DFT results

1. Ba2SrSbO6 (space group R-3): r²SCAN resistivity times mean free path along worst axis 64.5 ×10⁻¹⁶ Ω m², spin polarisation of current -100 %
2. CaGaSb (space group Pnma): r2SCAN+rVV10 formation energy -0.67 eV/atom
3. FeRu3Si2 (space group P4/mmm): r²SCAN formation energy -0.47 eV/atom
4. Na2Sr3PaSe6 (space group C2/m): r2SCAN+rVV10 magnetic moment 0.08 μB/atom
5. TiVGe (space group I4/mmm): r²SCAN magnetic moment 0.00 μB/atom
6. SrFeCoSi2 (space group I-4m2): r²SCAN magnetic moment 0.13 μB/atom
7. Sc3PtAg2 (space group P4/mmm): r²SCAN electrons per atom (filled shells, Sc 3d) 1.8, band centre from the Fermi level (filled shells, Sc 3d) -2.21 eV, electrons per atom (filled shells, Pt 5d) 9.0, band centre from the Fermi level (filled shells, Pt 5d) -3.87 eV, electrons per atom (filled shells, Ag 4d) 9.7, band centre from the Fermi level (filled shells, Ag 4d) -5.35 eV
8. Zr2NiPdCu2Al2 (space group P-4m2): r²SCAN absorption of a small sphere in water (400 to 700 nm) 14 μm²/μm³, absorption of a small sphere in water (700 to 1350 nm) 5.8 μm²/μm³
9. La5Pt5Au2 (space group C2/m): r²SCAN formation energy -1.11 eV/atom
10. La2CuPtO6 (space group P21/m): r²SCAN distance to the next valence band of its spin 0.00 eV
11. PbMgSnBr6 (space group P42nm): r2SCAN+rVV10 electrons per atom (filled shells, Br 4p) 5.5, band centre from the valence band top (filled shells, Br 4p) -2.21 eV
12. Mg4In (space group I4/m): r²SCAN formation energy -0.07 eV/atom
13. PbInSe2Br (space group P21/m): r2SCAN with spin–orbit coupling valence spin splitting 0.00 meV, valence spin splitting coefficient α 0.00 eV Å, conduction spin splitting 0.00 meV, conduction spin splitting coefficient α 0.00 eV Å
14. Ca3AgAl3Si2 (space group P-62m): r²SCAN interband ε2 (3 eV) 17, interband ε2 (5 eV) 5.9
15. RaV2O5 (space group Pmmn): r2SCAN+U energy above hull 48 meV/atom, density 5.61 g/cm³, formation energy with spin-orbit coupling -2.736 eV/atom
16. La5Sc4Au4 (space group I4/m): r²SCAN states at Fermi level with spin-orbit coupling 0.90 per eV per atom